First-principles data

* loss of one Cl atom from adsorbed SiCl₃F to the surface, forming SiCl₂F* and Cl*, on Si-terminated CoSi₂(111): harmonic transition-state theory on optB88-vdW//rev-vdW-DF2 (remark: the same calculation in rev-vdW-DF2 missed its lab check on barriers) log10 of the forward rate constant in s⁻¹ (200 °C) 0.0, log10 of the forward rate constant in s⁻¹ (300 °C) 2.2, log10 of the forward rate constant in s⁻¹ (400 °C) 3.7, log10 of the backward rate constant in s⁻¹ (300 °C, per site at unit coverages) -3.2, log10 of the reaction probability per collision from the gas (300 °C) -10.0
* pseudomorphic Co on Ni(100), 3 monolayers: r2SCAN+rVV10 work function 4.51 eV, shortest distance from the first layer to substrate Ni 2.46 Å, Bader charge per atom of the first layer 0.08 e, magnitude of the top layer's Hirshfeld spin moment per atom 1.95 μB, top layer's d-band centre relative to the Fermi level -1.76 eV
* beta-Si₃N₄ (P6₃/m), interstitial oxygen next to germanium on the silicon site, in the q = 0 charge state: r²SCAN (remark: such values missed their lab check) initial-state N 1s binding-energy shift from the perfect crystal (one atom 3.9 Å from the defect's centre) 0.04 eV, initial-state Si 2p binding-energy shift from the perfect crystal (mean over 2 atoms 4.0 Å from the defect's centre) 0.01 eV
* TaCl₃⁻ formation through loss of neutral OH in DEA to gaseous TaCl₃(OH): r2SCAN-D4//ωB97X-D3(BJ) (remark: not checked against measurements; a ground state's spin is unsure) thermochemical threshold energy at 0 K 3.60 eV